Computed values

γ-Sr₂GeSe₄, -2.25% (001) biaxial strain by DFT (r2SCAN) => largest Se–ligand distance in the first coordination shell 2.375 Å, relative change in the (001) interplanar spacing 1.622 %